A substitutional Si impurity at the Cu site (Si_Cu) in AlCu (space group C2/m) (Cu 4i site having Al as its 1NN at 2.38 Å, cell setting with β = 125°) was studied in RPBE (remark: not checked against measurements), where its formation energy relative to that of Si's most stable site (extreme Cu-rich limit, where a native defect costs no energy) equals 0.79 eV, its formation energy relative to that of Si's most stable site (extreme Al-rich limit, where a native defect costs no energy) equals 0.16 eV and its formation energy relative to that of Si's most stable site (chemical potentials midway between their two extremes) equals 0.40 eV.
Within DFT (PBEsol), a substitutional Si impurity at the Al site (Si_Al) in titanium trialuminide (Al₃Ti) (space group I4/mmm) (Al 2b site, D0_22 structure) (remark: not checked against measurements) is found to have a formation energy relative to that of Si's most stable site (extreme Al-rich limit, where a native defect costs no energy) of 0.00 eV, a formation energy relative to that of Si's most stable site (extreme Ti-rich limit, where a native defect costs no energy) of 0.00 eV and a formation energy relative to that of Si's most stable site (chemical potentials midway between their two extremes) of 0.00 eV.